We ran r2SCAN on Rb2CaP4O12 (space group I-4) and found that its calculated energy band gap is 6.5 eV.
When CuSO$_{4}$ (space group P2$_{1}$/m) is calculated with r²SCAN+U+rVV10, the calculated energy band gap is 2.2 eV.
When CaFe$_{3}$Si$_{2}$O$_{8}$(OH) (space group P2$_{1}$/c) is calculated with r²SCAN+U, the calculated energy band gap is 1.2 eV.
When Li$_{2}$EuSiO$_{4}$ (space group I-42m) is calculated with HSE06, the calculated energy band gap is 3.1 eV.
When Bi4CdSe7 (space group P-3m1) is calculated with HSE06, the calculated energy band gap is 0.9 eV.
When Cs3Sr2I2Cl5 (space group I4/mmm) is calculated with HSE06, the calculated energy band gap is 5.3 eV.
When Cs2MgCdAs2 (space group P-4m2) is calculated with HSE06, the calculated energy band gap is 1.3 eV.
We ran HSE06 on Ni8IrS8 (space group Fm-3m) and found that its calculated energy band gap is 0.0 eV.
When TaNbRh$_{2}$Sn$_{2}$ (space group Pm) is calculated with HSE06, the calculated energy band gap is 1.5 eV.
We ran HSE06 on C$_{15}$H$_{9}$N$_{3}$O$_{2}$ (space group P-1) and found that its calculated energy band gap is 3.3 eV.
When La$_{2}$MnScS$_{6}$ (space group P2$_{1}$/c) is calculated with HSE06, the calculated energy band gap is 0.8 eV.
We ran GW (G0W0 from r²SCAN) on CsSH (space group I4/m) and found that its calculated energy band gap is 5.9 eV.
When MnSbS$_{2}$Br (space group C2/m) is calculated with HSE06, the calculated energy band gap is 2.3 eV.
When TmIrSn (space group P-62m) is calculated with r2SCAN (remark: 4f levels left out), the calculated energy band gap is 0.0 eV.
We ran HSE06 on C$_{15}$H$_{11}$N$_{3}$O$_{4}$S (space group P2$_{1}$) and found that its calculated energy band gap is 2.3 eV.
When Cr$_{5}$Se$_{6}$ (space group P-31c) is calculated with HSE06, the calculated energy band gap is 0.0 eV.
We ran HSE06 on MoUBa2O6 (space group No. 225) and found that its calculated energy band gap is 2.1 eV.
We ran r²SCAN+rVV10 on Pa$_{2}$Se$_{2}$S (space group R-3m) and found that its calculated energy band gap is 0.0 eV.
When Cs$_{3}$AcAs$_{2}$O$_{6}$ (space group P-3m1) is calculated with HSE06, the calculated energy band gap is 4.5 eV.
We ran r²SCAN+U+rVV10 on K$_{6}$NiBr$_{8}$ (space group Fm-3m) and found that its calculated energy band gap is 3.0 eV.
When BaCaPdAu (space group R3m) is calculated with r2SCAN, the calculated energy band gap is 0.0 eV.
When K3BiPu3Se8 (space group R-3m) is calculated with HSE06, the calculated energy band gap is 0.0 eV.
When LiSr$_{2}$TcN$_{4}$ (space group P2$_{1}$/m) is calculated with HSE06, the calculated energy band gap is 2.3 eV.
When Cs$_{2}$UO$_{2}$F$_{4}$ (space group C2/m) is calculated with HSE06, the calculated energy band gap is 5.0 eV.